Computed values

At the HSE06 on r2SCAN geometries level, a Ga atom (bonded to 4 O at 1.80 to 1.89 Å) (the higher in coupling of 2 such) in amorphous Ga2O3 (defect-free, quenched sample 7) (remark: such values missed their lab check; a learned potential made the glass; the sign means little, as η is near 1) shows a ⁷¹Ga QCC (C_Q) of 19.9 MHz.